First-principles data

r²SCAN run on bromellite (beryllium oxide), B(Be) defect, in the q = +1 charge state finished: B off-site displacement Δr = 0.00 Å
r2SCAN+rVV10 run on Si2Cl6 adsorbed on Si(100)-(2×1), with one H on each dimer atom, coverage 0.85 per nm², intact finished: distortion energy of the surface on adsorption = 0.01 eV, adsorbate strain energy (distortion/interaction analysis) = 0.08 eV, ΔE_int of the deformed adsorbate and slab = -0.55 eV, adsorption energy contribution from nonlocal vdW correlation = -0.43 eV
HSE run on wurtzite zinc oxide (No. 186), N(O) defect, net spin moment: 1 μB for charge 0, 0 μB for charge -1 (remark: this level is far from its measurements; such values missed their lab check) finished: FWHM at 0 K of the luminescence from hole capture by a centre of charge -1 = 0.37 eV
scalar-relativistic PBE0 run on isolated neutral B–Kr atom pair, lowest state found, E(AB) − E(A) − E(B) (remark: not checked against measurements) finished: E_int at R = 1.5 Å = 5.660 eV, E_int at R = 1.6 Å = 3.929 eV, E_int at R = 1.8 Å = 1.982 eV, E_int at R = 2 Å = 1.025 eV, E_int at R = 2.2 Å = 0.520 eV, E_int at R = 2.4 Å = 0.249 eV
scalar-relativistic Hartree-Fock run on an isolated pair of neutral Y and W atoms, lowest electronic state found, relative to the separate atoms (remark: not checked against measurements; lacks spin-orbit coupling, which matters here) finished: E_int at R = 1.1 Å = 145.8 eV, E_int at R = 1.2 Å = 93.81 eV, E_int at R = 1.3 Å = 60.74 eV, E_int at R = 1.4 Å = 39.44 eV, E_int at R = 1.5 Å = 25.79 eV, E_int at R = 1.6 Å = 16.62 eV
B2GP-PLYP-D3(BJ)//ωB97X-D3(BJ) run on gas-phase dissociative ionization e⁻ + InMe2(StBu) → InMe(StBu) + CH3⁺ + 2 e⁻ (remark: not checked against measurements) finished: thermodynamic energy threshold E_thr at 0 K = 12.35 eV
r2SCAN+rVV10 run on O3 adsorbate on Si–CH3-functionalized α-cristobalite SiO2(101) (Si–CH3: 4.9 nm⁻²), associative (non-dissociative) adsorption at 0.61 nm⁻² (remark: at best metastable, as a reacted form is lower in r2SCAN+rVV10) finished: shortest adsorbate-surface O(ads)···H(surf) contact (non-bonded) = 2.54 Å, largest adsorption-induced change in O-O bond length = 0.003 Å
rev-vdW-DF2//r2SCAN+rVV10 run on clean Si(001)-2×1, strained by −3.0% in its plane, reaction Sb (adatom) + Si (top layer) → Sb (top layer) + Si (adatom) (incorporation of an adatom), simulation box cross-sectional area: 2.22 nm2 (remark: not checked against measurements) finished: incorporation energy (negative if favourable) = -0.27 eV
r2SCAN+rVV10//rev-vdW-DF2 run on decomposition of adsorbed Ti(NH3)F to adsorbed TiF and adsorbed NH3 on N/Ti-terminated TiN(100) (remark: the same calculation in rev-vdW-DF2 missed its lab check) finished: energy barrier for the surface reaction from the adsorbed initial state = 0.61 eV
r2SCAN+rVV10 run on β-Si3N4(0001) with 6.0 NH2 and 6.0 NH per nm², band of the umbrella of CH3 bonded to Si (2 modes per cell) at the reacting site after the step N-H* + SiMe2(NMe2)2 → N-SiMe2(NMe2)* + HNMe2, 1.5 nm² cell (remark: such values missed their lab check in r2SCAN+rVV10; the product may have lower forms) finished: lowest harmonic normal-mode frequency within the band = 1258 cm⁻¹, highest harmonic frequency in the band = 1267 cm⁻¹
optB88-vdW//rev-vdW-DF2 run on elementary step cyclo[CH(SiH3)CHCHCHCH]_ads → Cp_ads + SiH3_ads at the cobalt/silicon-terminated CoSi(100) surface (remark: not checked against measurements) finished: energy of reaction with all species adsorbed separately = -0.21 eV
GGA-PBEsol run on RuAl (ruthenium aluminide) (No. 221), randomly located hydrogen interstitial defects (H_i), 11.8 defects per 100 lattice sites finished: minimum interatomic distance r_min for H-H pairs = 1.83 Å, shortest H–Al distance = 1.81 Å, shortest H–Ru distance = 1.66 Å, minimum interatomic distance r_min for Al-Al pairs = 2.79 Å, shortest Al–Ru distance = 2.45 Å, minimum interatomic distance r_min for Ru-Ru pairs = 2.86 Å
ωB97M-V/SMD//B3LYP-D4 run on reaction of H3PO4 with the Si(OH)2O(SiH2O)2 ring (a cluster representing strained SiO2) in water that breaks the Si–O bond of Si(OH)2-O, associative pathway, 3 additional explicit waters, etchant concentration 1 mol/L (remark: this method missed its lab check) finished: Gibbs free energy barrier at 25 °C (largest rise from the reactants or any preceding minimum) = 79.8 kJ/mol, log10 of the reaction rate per bond in 1/s from the Eyring equation at 25 °C with 1 M etchant = -1.2, log10 of the bimolecular Eyring rate constant per bond (L mol⁻¹ s⁻¹, 25 °C, dilute limit) = -1.2
rev-vdW-DF2 run on surface reaction Al(N(CH3)2)3Cl(ads) → Al(N(CH3)2)2Cl(ads) + N(CH3)2(ads) on RhAl(110) with mixed Al/Rh termination (remark: the barrier may be too low, as DFT didn't follow the whole path) finished: Al-N bond length in the transition state (breaking bond) = 2.55 Å, absolute value of the transition-state imaginary frequency, frozen slab = 51 cm⁻¹, Bader charge on the adsorbate in the transition state (net) = -0.95 e, ΔZPE‡ (forward) = -0.06 eV
HSE06 on r2SCAN geometries run on non-crystalline In2O3, O atom (of a hydroxyl; neighbours In at 2.23 Å (which has 6 O), In at 2.32 Å (6 O), In at 2.33 Å (6 O); H at 0.970 Å; 0.97 Å from the defect) at interstitial H (charge +1; as a hydroxyl; nearest metals In at 2.5 Å, In at 2.6 Å, In at 2.7 Å, In at 2.8 Å and In at 3.0 Å) (remark: such values missed their lab check; a learned potential made the glass) finished: ¹⁷O C_Q = -5.93 MHz, electric-field-gradient (EFG) asymmetry η = 0.32
transition-state theory on r2SCAN+rVV10 run on clean (110) surface of tungsten, reaction [C2H5O]* + Mo(NtBu)2(NMe2)2 → NMe2* + [C2H5O]Mo(NtBu)2(NMe2) (Mo(NtBu)2(NMe2)2 = bis(tert-butylimido)bis(dimethylamido)molybdenum) at a full inhibitor layer of ethanol (bound by EtOH → C2H5O* + ½ H2; 6.7 per nm²), 10 Pa gas pressure, 1.48 nm² cell (remark: not checked against measurements; a higher saddle may lie on the way; an inhibitor lifts off the surface, over an unknown barrier; from a constrained structure, not a true saddle; with estimated vibrations) finished: activation energy for reaction out of the adsorbed state from the Arrhenius equation at 250 °C = 2.65 eV, log10(A / s⁻¹) for the reaction from the adsorbed state at 250 °C = 9.3, decadic logarithm of the rate coefficient in s⁻¹ for reaction out of the adsorbed state at 250 °C = -16.2, base-10 logarithm of the reverse rate coefficient in s⁻¹ at 250 °C = -4.5, log10 of the reaction probability per impingement at T = 250 °C = -29.2